DFT results

Formula	Space group	Case	Method	Remark	Top optical phonon [cm-1]
SeTe2	P1, triclinic	+0.5% isotropic strain within the (001) plane	HSE06+D3	without LO-TO splitting	198